Simulation summary

Sc2Cu2Zn3 (No. 12); DFT-r2SCAN; lattice parameter along the a axis 9.039 Å; unit-cell edge length b 4.124 Å; cell parameter along the c axis 6.354 Å
ordered In0.5Ga0.5As0.5Sb0.5 (No. 115), P_As (next to 4 Ga), site fraction 1/8; DFT-r2SCAN; lattice parameter along the a axis 4.311 Å; cell parameter along the c axis 12.28 Å; average distance from the dopant site to its 4 nearest neighbors 2.466 Å; per-atom volume change ΔV/V0 -0.678 %
Ga7P4As2Sb (No. 160), Si_Ga (site 3 of 7), site fraction 1/21; DFT-r2SCAN; lattice parameter along the a axis 3.975 Å; cell parameter along the c axis 67.89 Å; average distance from the dopant site to its 4 nearest neighbors 2.437 Å; per-atom volume change ΔV/V0 0.180 %
PdNiGa (P4/nmm), Zn substituting for Ga, 1 in 8; DFT-r2SCAN; lattice parameter along the a axis 3.541 Å; cell parameter along the c axis 6.389 Å; average distance from the dopant site to its 9 nearest neighbors 2.511 Å; per-atom volume change ΔV/V0 -0.073 %